Calculated properties

Crystal, Symmetry, Case, Method, Remark, Theoretical band gap [eV]
Sc3RuCoAl3Ga, Pm, "Pm-type order, 67% pairs of dissimilar atoms", r2SCAN, -, 0.00
Fe4C3O, R-3m, -, HSE06, doubtful: the cell isn't fully relaxed, 0.00